Calculated properties

optB88-vdW run on SnGe4C in P3m1, (11-20) surface, 3.9 Å film finished: conduction band minimum below the vacuum level = 4.39 eV